Q: What does DFT (r2SCAN) give for zirconia in P2₁/c (baddeleyite lattice, a < b < c, β = 99°, stretched along [010], other σij = 0)?
A: The bond distance r_Zr–O (bond with the largest elongation, ε_tensile = 0%) is 2.266 angstrom, the bond distance r_Zr–O (bond with the largest elongation, ε_tensile = 1%) is 2.270 angstrom, the bond distance r_Zr–O (bond with the largest elongation, ε_tensile = 2.5%) is 2.280 angstrom, the bond distance r_Zr–O (bond with the largest elongation, ε_tensile = 5%) is 2.311 angstrom, the bond distance r_Zr–O (bond with the largest elongation, ε_tensile = 7.5%) is 2.358 angstrom and the bond distance r_Zr–O (bond with the largest elongation, ε_tensile = 8.8%) is 2.401 angstrom.